Within sX-LDA, BaSrZnSeO6 (F-43m, cubic) is found to have a calculated bandgap of 2.5 eV.

BaPb2F6 (Immm, orthorhombic) was studied in N12, where its calculated bandgap equals 4.9 eV.

La2TaNbSe8 (C2) was studied in hybrid DFT (HSE06), where its calculated bandgap equals 0.6 eV.

Within hybrid DFT (HSE06), ordered Hg0.25Cd0.75Te (Amm2, orthorhombic) is found to have a calculated bandgap of 1.0 eV. When Hg0.25Cd0.75Te (alloy, F-43m) is measured, the optical gap is 1.15 eV (film, electrodeposited as x = 0.72, annealed at 300 C with Hg loss, optical absorption).

SnGeAs2 (I-42d) (on the lattice of ZnGeAs2) was studied in hybrid DFT (HSE06), where its calculated bandgap equals 0.0 eV.

Within PBEsol+D3, ordered Ba2Si0.5Ge0.5S2Se2 (Pm, monoclinic) is found to have a calculated bandgap of 2.1 eV.

Within PBEsol+DMFT, ordered Pd3In1.5Ga0.5Hf (Cmmm, orthorhombic) is found to have a calculated bandgap of 0.0 eV.

Within HLE17, LuAlSi (Cmcm, orthorhombic) is found to have a calculated bandgap of 0.0 eV.

HfIn (P4/nmm, tetragonal) was studied in hybrid DFT (HSE06), where its calculated bandgap equals 0.0 eV.

Ag2P2O7 (C2/m, monoclinic) was studied in hybrid DFT (HSE06), where its calculated bandgap equals 0.5 eV.

Within DFT-LDA, Sr3P2 (strontium phosphide) (P-3m1, trigonal) is found to have a calculated bandgap of 0.7 eV.

ordered Cd0.5Hg0.5S (R3m, rhombohedral) (pressure: 1.5 GPa) was studied in r2SCAN+D3(BJ)-ATM, where its calculated bandgap equals 0.5 eV.